DFT results

Formula	Case	Method	Remark	Result
bare ruthenium(0001)	reaction [C5H9O2]* + HfCl4 → Cl* + [C5H9O2]HfCl3* at a full inhibitor layer of pivalic acid (bound by tBuCOOH → C5H9O2* + ½ H2; 3.8 per nm²), less one molecule per cell,, 1.57 nm² cell	rev-vdW-DF2//r2SCAN+rVV10	not checked against measurements; other bonds change too	reaction energy (from the separated reactants to the adsorbed products) -2.29 eV
elementary step C2H5* + * → CH3CH* + H* on Mo(321)	-	r2SCAN+rVV10//rev-vdW-DF2	not checked against measurements	reaction energy (each species adsorbed separately) -0.12 eV